Calculated properties

LuYGa2O6 (space group P4/mmm) / SevenNet-0 (machine-learned potential) (remark: without LO-TO splitting) / ω_max(Γ) 781 1/cm